delafossite copper(I) aluminate (R-3m), point defect As_Al, on 1 of 7 sublattice sites by r2SCAN meta-GGA => substitutional energy 7.56 eV
orthorhombic La2AgAuGa4 (Amm2) by PET-OMat-S (machine-learned potential) => arithmetic mean of the Voigt and Reuss shear moduli 38.17 GPa, Hill Young's modulus E_H 96.59 GPa, max. Γ phonon freq. (computed cell) 198.0 cm⁻¹, mixing enthalpy with respect to Cmcm LaAuGa2 and Cmcm LaAgGa2 2.661 meV/atom, VRH Poisson's ratio 0.265, polycrystalline longitudinal sound velocity 3.798 km/s
rhombohedral Be2Zn3Se5 (R3m), point defect Be_Zn^{×} (site 2 of 3), 40-atom host supercell, chemical potentials taken from the elemental phases by r2SCAN+D4 => E_f -0.25 eV
Mg4IrCu2, thin (0001)-oriented layer, thickness ≈ 14 Å, indices referred to the ordered cell, Cd substituted for the outermost Mg by optB88-vdW => DOS near E_F (about ±0.2 eV) 0.523 states/eV per atom
monoclinic Al7P2As5 (Cm), point defect V_Al^{×} (site 5 of 7), 42-atom host supercell, chemical potentials taken from the elemental phases by SevenNet-l3i5+D3(BJ) (machine-learned potential) => E_f 2.72 eV
Y3C2 (R-3m) by DFT (PBEsol) (remark: without LO-TO splitting) => highest-frequency Γ mode without LO–TO splitting 525 cm⁻¹
tetragonal V2FeNiSn2 (I-42d) by HSE06 hybrid DFT => theoretical direct band gap 1.208 eV
B2 PdAl (Pm-3m), Mg substituting for Pd, 1 in 16 by DFT (PBEsol) => DOS near E_F (about ±0.4 eV) 0.322 states/eV per atom
tetragonal Nb4W5 (I4/mmm), (100) surface plane, 19.2 Å thick film by HSE06 hybrid DFT => work function Φ 3.88 eV
tetragonal LaSc2In3 (P4/mmm), point defect Ta_Sc, on 1 of 8 sublattice sites by DFT (PBEsol) => substitutional energy 2.21 eV
Ni5Si (Pmmn), (010) surface, 10.9 Å film by HSE06 hybrid DFT (remark: doubtful: the cells may be in different spin or electronic states, so their differences needn't come from the stated change) => work function Φ 4.05 eV
Al4PAsSb2 (Amm2) by r2SCAN meta-GGA => theoretical widest band gap in the vicinity of the Fermi level 1.019 eV, theoretical electronic gap between occupied and empty levels 1.019 eV